Zr5S2 (C2/c), (001) surface, 9.6 Å film
functional: DFT (PBEsol)
density of states within about 0.2 eV of the Fermi energy: 0.969 states/eV per atom

YAu$_4$Zn$_3$ (R$\bar{3}$m), (10$\bar{1}$0) surface, 3.8 Å slab
functional: N12
remark: doubtful
density of states within about 0.2 eV of the Fermi energy: 0.477 states/eV per atom

MnFe$_3$ (I4/mmm), (1 0 0) surface, 3.4 Å slab
functional: hybrid DFT (HSE06)
density of states within about 0.2 eV of the Fermi energy: 0.345 states/eV per atom
spin polarization near E$_F$: -28.98 %
largest local spin magnetic moment μ$_{spin}$: 4.103 μ_B

Ti$_3$AgTe$_6$ (R$\bar{3}$)
functional: HSE12s
density of states within about 0.2 eV of the Fermi energy: 0.400 states/eV per atom

AuAg$_4$ (I4/mmm), (1 1 0) surface, 8.1 Å slab
functional: MS0
remark: doubtful
density of states within about 0.2 eV of the Fermi energy: 0.305 states/eV per atom

VRu2Ga (Fm-3m), (110) surface, 8.4 Å film
functional: DFT (r2SCAN)
density of states within about 0.2 eV of the Fermi energy: 0.607 states/eV per atom

WCr$_2$, (001)-oriented slab, ~13 Å thick
functional: WC
remark: doubtful
density of states within about 0.2 eV of the Fermi energy: 0.791 states/eV per atom
spin polarization near E$_F$: 14.87 %
largest local spin magnetic moment μ$_{spin}$: 2.507 μ_B

LaSc2Rh9 (C2/m), (100) surface, 12.6 Å film
functional: DFT (r2SCAN)
density of states within about 0.2 eV of the Fermi energy: 0.918 states/eV per atom